Within DD-r2SCANH, triclinic Au₂Tl₂I₃Br₅ (#1) is found to have a calculated direct band gap of 1.585 eV. Within PET-OMat-S (machine-learned potential), hexagonal Sn₂CGe (#186) ((10-10) biaxial strain, ε = -1.2%) is found to have a mean atomic volume of 22 Å³/atom. Within HSE, hexagonal Ti₄C₂GeSn (#187) is found to have a calculated band-gap energy of 0.0 eV. Within MACE-MPA-0 (machine-learned potential), tetragonal NbCuIn₂ (#123) (remark: without LO-TO splitting) is found to have a highest-frequency Γ mode without LO–TO splitting of 208 cm^-1. Within PET-OMat-S (machine-learned potential), SrAu4P2 (R-3m) is found to have an elastic constant C44 of 10.44 GPa, a polycrystalline Poisson's ratio ν (Hill average) of 0.413, a longitudinal sound speed in the polycrystalline material of 2.967 km s⁻¹, a transverse acoustic velocity v_T in polycrystalline form of 1.145 km s⁻¹ and a θ_D^el of 141.7 K. tetragonal InGa₃P₂Sb₂ (#115) ((001) biaxial strain, ε = -3%) was studied in LDA, where its strain energy equals 15.35 meV/atom and its ⟨σ_∥⟩ (tension positive) equals -3.404 GPa. tetragonal CuInBr₄ (#82) was studied in PET-OMAD-S+D3(BJ) (machine-learned potential) (remark: without LO-TO splitting), where its highest-frequency Γ mode without LO–TO splitting equals 221 cm^-1. Within LDA, cubic barium hexafluorogermanate (BaGeF₆) (#225) is found to have a polycrystalline Poisson's ratio ν (Hill average) of 0.369.